First-principles data

formula  symmetry  case  method  result
Ba3FeBi2O9  P-3m1  +4.5% [11-20]/[1-100] shear strain  r2SCAN  frequency of the lowest Γ-point optical mode (negative values denote imaginary frequencies) 69.81 cm^-1
PbZn4Te2Se3  Cm  on the lattice of PbCd4Te2Se3  r2SCAN  frequency of the lowest Γ-point optical mode (negative values denote imaginary frequencies) 33.79 cm^-1; direction-averaged optical dielectric constant 7.606; static refractive index n(0) averaged over directions 2.758
L12 TiIr3  Pm-3m  at 10 GPa  r2SCAN  frequency of the lowest Γ-point optical mode (negative values denote imaginary frequencies) 139.4 cm^-1
Mg3HfTi2N6  C2/m  -  PBEsol  frequency of the lowest Γ-point optical mode (negative values denote imaginary frequencies) 62.74 cm^-1